BeCd$_3$Te$_4$ (space group P-43m) by r2SCAN => bulk modulus K 45 GPa
Ga$_2$Se$_5$ (space group C2/m) by rev-vdW-DF2 => V/N 25 Å^3/atom
LaSbTeY (space group R3m) by r2SCAN => lattice parameter along the a axis 4.491 Å, c-axis length 22.10 Å
Mo$_3$Se$_4$Te$_4$W (space group Pmm2), neutral $\mathrm{Se_{Te}}$ defect (next to 1 Mo and 2 W), 24 atoms per supercell by HSE06 => calculated largest gap near E$_F$ 1.238 eV, calculated energy gap between occupied and unoccupied states 1.238 eV
CoHfSi$_2$ (space group Cmcm), (001) slab, 7.8 Å thin film by r2SCAN => mean density of states in a window of roughly ±0.2 eV centred on E$_F$ 0.474 states/eV per atom
Na3LiCa4Tl4Sn4 (space group P-43m) by sX-LDA (remark: doubtful: the gap is so narrow that the bands may be crossed or inverted) => calculated E$_g$ 0.1 eV
Al$_3$AsNSb (space group Cm), neutral $\mathrm{V_{Al}}$ defect (site 1 of 6), 36 atoms per supercell by PBEsol => mean density of states in a window of roughly ±0.4 eV centred on E$_F$ 0.197 states/eV per atom
AgBiSr (space group P6$_3$mc), (11-20) slab, 4.9 Å thin film by r2SCAN (remark: doubtful: it includes the strain energy of another functional's geometry) => surface formation energy 0.7 J m-2
η-trimanganese dinitride, (110) slab, 4.0 Å thin film by r2SCAN (remark: not the ground state) => WF 3.7 eV
CaSn$_2$Te$_3$, (001)-oriented film, roughly 13 Å in thickness, corresponding to a {110} face of the cubic parent by HLE16 => conduction band minimum below the vacuum level 5.1 eV
Ti3Mo2Si3 (space group Amm2), neutral Si vacancy (site 3 of 4), 32-atom cell, from the pure elements by LDA (remark: doubtful: it includes the strain energy of another functional's geometry) => defect formation energy 4.0 eV
niobium tetratelluride (space group C2/c), $\mathrm{Ge_{Nb}}$ defect, 1 of 6 replaced by r2SCAN => calculated energy gap between occupied and unoccupied states 0.000 eV
Co$_4$Cu (space group I4/m), (101) slab, 8.9 Å thin film by GAM => mean density of states in a window of roughly ±0.2 eV centred on E$_F$ 1.187 states/eV per atom, near-E$_F$ spin polarization -77.85 %, maximum local spin moment 1.959 μ_B
AgAu$_2$Mg$_4$Rh (space group R-3m), neutral $\mathrm{V_{Mg}}$ defect (next to 1 Ag, 4 Au, 6 Mg and 3 Rh), 32 atoms per supercell by BEEF-vdW => mean density of states in a window of roughly ±0.4 eV centred on E$_F$ 0.354 states/eV per atom
Al$_4$AsInP$_4$ (space group R3m), (11-20) slab, 4.0 Å thin film by HISS => calculated E$_g$ 3.2 eV
NbW3MoC5 (space group P3m1), neutral Mo vacancy, 40-atom cell, from the pure elements by PBEsol => defect formation energy 6.3 eV